Calculated properties

bare Rh(111), surface Rh atom (bonded to 9 Rh, and to N of the adsorbate; 0.1 Å above the adsorbate-free surface's top heavy atom; one of 4 alike) beside the adsorbed product of the step N2H4 → NH2* + NH2* (N2H4 dissociates at its N-N bond), coverage 1.01 per nm²; r²SCAN+rVV10 (remark: the product may have lower forms); Rh-Rh bond length (min): 2.67 Å; longest Rh-Rh bond distance: 2.74 Å; substrate–adsorbate bond distance d(Rh–N): 2.06 Å
O3 adsorbed on Ir(111); RPBE//rev-vdW-DF2 (remark: the same calculation in rev-vdW-DF2 missed its lab check; some starts fell apart, so it may be short-lived); adsorption energy, with more negative values meaning stronger binding: -1.75 eV; formation energy relative to H2O(g) and H2(g): 6.82 eV
reaction Ni(tmeda)Cl2* + SiCl3* → Ni(tmeda)Cl* + SiCl4* on Si-terminated NiSi2(111), tmeda: tetramethylethylenediamine; rev-vdW-DF2 (remark: this method puts whole depositions too far uphill); energy of reaction with all species adsorbed separately: -0.71 eV
GaN (wurtzite), Zn content 25% and W content 8.33% of cation sites, stress-free, one quasi-random Ga32Zn12W4N48 cell; r²SCAN+rVV10 (remark: not checked against measurements; the gap is narrow, which makes responses unsure); electromechanical coupling coefficient k_t²: 1.5 %
zinc-blende SiGe, phosphorus-oxygen pair (P_Ge–O_i), an ordered alloy, in its lowest form at each charge; HSE (remark: not checked against measurements); algebraically smallest eigenvalue of P_ij, the elastic dipole tensor, in the +1 charge state with E_F at the valence-band edge (positive if the crystal expands): -0.6 eV; elastic dipole tensor, middle principal component, q = +1, E_F at VBM, positive if the defect expands the lattice: -0.5 eV; elastic dipole tensor, max. principal value (q = +1, E_F at VBM, > 0 for expansion): 12.4 eV
amorphous phase of ZrO2, one Kr atom, at one cell's lowest site, centred 2.1 Å from the nearest atom of the undisturbed glass, closest contact Kr to O 2.70 Å, at rest; r²SCAN+rVV10 (remark: a learned potential made the glass; bonds of the glass change); Bader charge on Kr: -0.01 e; maximum displacement magnitude among the glass matrix atoms: 0.69 Å; strain energy E_strain of the host glass: 0.76 eV
α-cristobalite SiO2(101) with 4.9 single silanols per nm², Al atom (bonded to C and 2 Cl, and to O of the surface) of intact adsorbed AlMeCl2, coverage 0.61 per nm²; PBEsol ΔSCF on r²SCAN+rVV10 geometries (remark: not checked against measurements); core-level Al 2p3/2 binding-energy shift (relative to Al bonded to C and 2 Cl in gaseous AlMeCl2): -1.35 eV
W at the (20-21)[1-210] symmetric tilt grain boundary in hcp Ru, one solute atom per 0.72 nm²; GGA-PBEsol (remark: only its sign in r2SCAN was checked against measurements); Rice-Wang strengthening energy per solute atom (positive = strengthening, negative = embrittling), solute in its most stable site on either fracture surface: -0.15 eV
m-HfO2, niobium dopant on a hafnium site (Nb_Hf), charge -1, spin 1, about C1 symmetry, nucleus: Nb with 7 O at 2.11 to 2.28 Å, part of the defect and with the most spin; PBEsol on HSE06 geometries (remark: transition-metal guests' couplings missed their lab check; the orbital term is left out, and may be large); A_dip(⁹³Nb) in the convention A∥ = A_iso + 2A_dip: 25.0 MHz
Si(001)-(2×1) slab with the remaining surface sites passivated by hydrogen, band of the Ge-H stretch of GeH2 bonded to two Si (the higher in wavenumber of 2 such; one mode per cell) at the reacting site before the step Cl* + H* → HCl(g) (with one atom from each of two neighbouring top atoms that aren't dimerised (SiH-Cl and GeH-H); each site atom also has an outer H), 2.4 nm² cell; rev-vdW-DF2; harmonic vibrational frequency: 2074 cm-1
a free-standing (100) film of 8 cation layers cut from anatase (I41/amd) TiO2, 2×1 cell, with 7 HF taken up on each face per 72 Å² cell; r²SCAN+rVV10 (remark: not checked against measurements; some molecules are loosely bound and turn easily; sensitive to the arrangement of H); magnitude of the vacuum-level step across the film: 0.00 eV; ionisation energy change ΔIE from the bare film (bulk band-edge reference, two-face average): 1.06 eV
aqueous oxidation of the Si-Sb bond of SiH2(OH)-SbH2 (a cluster model of antimony-doped silicon) by H2O2, 3 further explicit waters, etchant at 1 mol/L, multistep oxidation; ωB97M-V/SMD//B3LYP-D4 (remark: this method missed its lab check; in ωB97M-V/SMD it lies below a neighboring minimum, so is no barrier from that side); ΔG_TS1 referenced to the separate reactants (Si–O bond making and H transfer, T = 25 °C): 75.8 kJ/mol
indium gallium oxide (amorphous, 2 In per 1 Ga), In atom (bonded to 6 O at 2.14 to 2.35 Å), defect-free, quenched sample 2; r²SCAN with semicore states (remark: such values missed their lab check, which had only other elements; a learned potential made the glass); ¹¹⁵In NQCC (C_Q): 258 MHz
the reaction 8/7 MoSi2(s) + MoCl4(g) → 3/7 Mo5Si3(s) + SiCl4(g); optB88-vdW//rev-vdW-DF2 (remark: this method missed its lab check, putting depositions too far uphill); ΔE_el for the reaction: -2.17 eV; Gibbs free energy of reaction at 200 °C and 1 bar partial pressure of each gas: -2.00 eV; Gibbs free energy of reaction at 300 °C and 1 bar partial pressure of each gas: -1.96 eV; Gibbs free energy of reaction at 400 °C and 1 bar partial pressure of each gas: -1.93 eV
clean W(110) surface, reaction [C6H5N]H* + Hf(OiPr)4 → [C6H5N]Hf(OiPr)3* + iPrOH (Hf(OiPr)4 = tetraisopropoxohafnium) at a full inhibitor layer of aniline (bound by aniline → C6H6N* + ½ H2; 2.0 per nm²), 1.48 nm² cell, gas at 10 Pa; transition-state theory on r²SCAN+rVV10 (remark: not checked against measurements; with estimated vibrations); Arrhenius activation energy E_a with the adsorbed state as initial state, T = 250 °C: 0.66 eV; log10 A (s⁻¹), reaction from the adsorbed state, 250 °C: 13.1; log10 of the surface reaction rate constant relative to the adsorbed state, k in s⁻¹, T = 250 °C: 6.8; log10 of the reverse rate constant in s⁻¹ at 250 °C: 11.7; log10 of the reaction probability per impingement at T = 250 °C: 0.0
Mo (space group Im-3m, no. 229), step along [1-11] on the (110) surface, unreconstructed, one layer high, from the vicinal (5 4 -1) surface with terraces 11.5 Å wide; LDA on rescaled PBEsol geometries (remark: the same calculation in r2SCAN+rVV10 missed its lab check); formation energy per step-edge period: 458 meV; formation energy per unit length of step edge: 169.8 meV/Å
low-density amorphous InGaZnO4 (5.53 g/cm³), In atom (neighbours O at 2.06, 2.07, 2.07 and 2.08 Å; nearest metal In at 3.26 Å; 2.54 Å from the defect) at an O vacancy (charge +1; the missing O was bonded to 4 In; nearest metals In at 2.2 Å, In at 2.3 Å, In at 2.5 Å, In at 2.5 Å and Ga at 3.5 Å); HSE06 on r²SCAN geometries (remark: a learned potential made the glass; this form is never the stable one in HSE06); s-like net spin within the atom's PAW radius: 0.002 electrons; p component of the local spin magnetization in the PAW sphere: 0.000 electrons; d-orbital spin population in the atom's PAW sphere: 0.000 electrons
rutile MgF2 (space group P4_2/mnm, no. 136), zinc dopant on a magnesium site (Zn_Mg); G0W0@r²SCAN + r²SCAN relaxation energies (remark: a charge may not be stable; the host's gap may be too narrow; not converged with the cell's size; not checked against measurements); (0/-2) defect level above the top of the valence band: 11.55 eV
gallium zinc oxide (amorphous, 2 Ga per 1 Zn), Zn atom (neighbours O at 1.92, 1.93, 1.95 and 2.23 Å; nearest metal Ga at 2.93 Å; 3.97 Å from the defect) at an O vacancy (charge +1; the missing O was bonded to 3 Ga; nearest metals Ga at 1.5 Å, Ga at 2.0 Å, Ga at 2.9 Å, Zn at 3.4 Å and Ga at 3.5 Å); HSE06 on r²SCAN geometries (remark: not checked against measurements; a learned potential made the glass; the isotropic part lacks core polarization; this form is never the stable one in HSE06); isotropic part of the ⁶⁷Zn hyperfine interaction: 7.1 MHz; smallest-magnitude principal value of the ⁶⁷Zn hyperfine tensor: 6.6 MHz; intermediate-magnitude principal value of the ⁶⁷Zn hyperfine tensor: 7.0 MHz; ⁶⁷Zn hyperfine tensor eigenvalue of greatest magnitude: 7.9 MHz
amorphous In-Ga-Zn-O (In:Ga:Zn = 3:2:1), O atom (bonded to 1 In, 1 Ga and 1 Zn; 2.80 Å from the defect) at interstitial H (charge -1; as a hydroxyl; nearest metals Zn at 2.3 Å, Ga at 2.5 Å, In at 2.7 Å, In at 2.7 Å and In at 2.7 Å); r²SCAN (remark: not checked against measurements; a learned potential made the glass; it may ionize in a larger cell; metals trap two of the electrons, and in HSE06 such forms are almost never as stable as charge +1; includes a lasting rearrangement of the glass; without the cell's charged background, about 0.2 eV higher per unit of positive charge; with the core hole its sign may differ); initial-state ΔBE(O 1s) vs. the O mean in the defect-free film: -0.49 eV; change in the atom's initial-state O 1s binding energy on introducing the defect: -0.24 eV
GaN(0001)–Al2O3 interface structure, O atom (bonded to 3 Al at 1.77 to 1.91 Å; 2.4 Å from the defect's centre; 2.8 Å into the amorphous Al2O3 from the interface at the Ga face (0001) of GaN) at an O vacancy (charge 0; 0.8 Å into the amorphous Al2O3 from the interface at the Ga face (0001) of GaN) in a stack; r²SCAN ΔSCF on HSE06 geometries (remark: atoms' shifts narrowly missed their lab check; one small model of the interface; the glass has partly ordered); E_B(O 1s, with defect) − E_B(O 1s, same atom without defect): 0.11 eV
Ta2NiS5 (space group Cmcm), r2SCAN structure, axes a < b < c; GGA-PBEsol (remark: without dispersion, so weakly bound layers or chains may lie too far apart; it has a gap, or nearly one, in some functional, so may be no metal); Fermi velocity averaged over the Fermi surface: 2.16 ×10⁵ m/s
a free-standing (-101) film of 7 cation layers cut from monoclinic (P21/c) Hf0.5Zr0.5O2, Hf and Zr in alternate planes, bare; r²SCAN+rVV10 (remark: this method missed its lab check); percentage change from bulk in the separation of cation layers 1 and 2 (labelled from the surface inwards, mean of upper and lower faces): -12.2 %; percentage change from bulk in the separation of cation layers 2 and 3 (labelled from the surface inwards, mean of upper and lower faces): -7.0 %; percentage change from bulk in the separation of cation layers 3 and 4 (labelled from the surface inwards, mean of upper and lower faces): -0.2 %
amorphous Si3N4, surface groups: 4.3 NH2/nm² + 4.3 NH/nm², reaction N-H* + HfCp2Cl2 → N-Hf(C5H5)2Cl* + HCl (HfCp2Cl2 = dichlorobis(cyclopentadienyl)hafnium) at a full inhibitor layer of acetic acid (bound by AcOH + NH2* → C2H3O2* + NH3; 4.3 per nm²), less one molecule per cell,, 1.16 nm² cell; optB88-vdW//r²SCAN+rVV10 (remark: not checked against measurements; its edge-sharing tetrahedra may be unusually reactive; one patch of a glass that a learned potential made; the slab has a lower form); apparent activation energy relative to the separated reactants: 1.80 eV; E_TS − E_IS, with the adsorbed state as initial state (IS): 3.05 eV; E_TS(inhibited) − E_TS(uninhibited), each at its best site: 1.93 eV; ΔE, separated reactants → separated products: 0.74 eV